Computed values

crystal  symmetry  case  theory  remark  result
MoRb4S2Se2  Cmm2, No. 35  -  HSE06@PBE  -  maximum atom-resolved spin moment 1.375 μ_B
trigonal Ge2Sr  -  (11-20) slab, 4.1 Å thick layer  DFT (LDA)  doubtful: it includes the strain energy of another functional's geometry  surface energy per unit area 0.8 J m-2
N3Sc2V  P-3m1, No. 164  (10-10) slab, 10.5 Å thick layer  DFT (LDA)  -  surface energy per unit area 2.9 J m-2
AsMn2PS6  Cm, No. 8  -  rev-vdW-DF2  -  unit cell dimension a 6.061 Å; cell length b 10.60 Å; unit-cell parameter c 6.710 Å; ρ_calc 3.383 g/cm3; ⟨dNN⟩ 2.240 Å; β (conventional cell) 111.7 °